DFT results

Q: What does DFT-PBEsol give for MgZnGa (space group C2/m)?
A: The Debye temperature derived from elastic moduli is 244.9 K.

Q: What does DFT-PBEsol give for La$_{3}$Pt$_{4}$Ge$_{2}$ (space group C2/m)?
A: The Debye temperature derived from elastic moduli is 180.8 K.